Computed values

In2Ga3AuBi6 [No. 156] | PET-OMAD-S (machine-learned potential) (remark: without LO-TO splitting) | maximum zone-center phonon frequency (no LO-TO splitting): 172 1/cm